{"compound": "a free-standing (010) film of 6 cation layers cut from monoclinic (P21/c) HfO2", "system": "with 4 H2O taken up on each face per 26 Å² cell", "method": "HSE06 on r2SCAN+rVV10 geometries", "remark": "not checked against measurements", "energy relative to the bulk monoclinic (P21/c) phase and free H2O at 0 K [meV per cation]": -220.4}
{"compound": "amorphous InGaZnO4 of low density (5.24 g/cm³)", "system": "O atom (bonded to 2 Ga and 1 Zn; 3.44 Å from the defect) at an O vacancy holding two H (charge 0; as two H on metals; the missing O was bonded to 1 In, 1 Ga and 1 Zn; nearest metals Ga at 1.7 Å, Zn at 1.8 Å, In at 2.7 Å, Zn at 2.8 Å and In at 3.5 Å)", "method": "r²SCAN", "remark": "such values missed their lab check; a learned potential made the glass", "quadrupole coupling C_Q of ¹⁷O [MHz]": 4.64, "field-gradient asymmetry η": 0.78}
{"compound": "N_O defect in a-In-Ga-Zn-O with a cation ratio of In:Ga:Zn = 2:3:1", "system": "in place of an O atom that had two Ga neighbors at 1.84 and 1.85 Å and one In neighbor at 2.16 Å", "method": "HISS", "remark": "a learned potential made the glass; not checked against measurements, and a related check on crystals missed; one site in one model", "transition level below conduction band (+1/-1) [eV]": 1.83, "transition level above valence band (+1/-1) [eV]": 1.87}
{"compound": "N_O defect in a-In-Ga-Zn-O with a cation ratio of In:Ga:Zn = 1:3:2", "system": "O site, original bond lengths 1.89 Å (Ga) and 1.99, 1.99, 2.00 Å (Zn), Fermi energy at the CBM, relative to ½N2 and ½O2", "method": "HSE06 (relaxed in HSE06)", "remark": "a learned potential made the glass; not checked against measurements, and a related check on crystals missed; one site in one model", "formation energy (charge +1) [eV]": 5.74, "formation energy (charge 0) [eV]": 5.07, "formation energy (charge -1) [eV]": 3.83}